* clean W(110) surface versus an a-Ta2O5 surface with 4.7 OH groups per nm², initial uptake of tetrakis(dimethylamido)hafnium with no inhibitor, partial pressure of the precursor: 10 Pa: transition-state theory on rev-vdW-DF2//r²SCAN+rVV10 (no better than guessing on published processes) (remark: this method missed its lab check on sticking probabilities; first steps on ideal surfaces, not a film's selectivity; one patch of a glass that a learned potential made; the slab has a lower form; this approach missed its lab check on selectivity; uptake on Ta2O5 may be too high; uptake on W(110) may be too high) log10 of the uptake rate on W(110) over that on Ta2O5 (150 °C) 0.0, log10 of the uptake rate on W(110) over that on Ta2O5 (250 °C) 0.0, log10 of the uptake rate on W(110) over that on Ta2O5 (350 °C) 0.0